Simulation summary

r2SCAN on r2SCAN+rVV10 geometries predicts that a surface N atom (bonded to 2 Si, and to Hf of the adsorbate; 1.5 Å below the adsorbate-free surface's top heavy atom) beside the adsorbed product of the step N-H* + HfBr4 → N-HfBr3* + HBr on (0001) face of beta-Si3N4 bearing 6.0 NH2 and 6.0 NH species per square nanometre (coverage 0.67 × 10¹⁴ cm⁻²) (remark: the product may have lower forms) has a ground-state Bader charge of N of -2.11 e and a final-state Bader charge of N, including the core-hole charge of -1.61 e.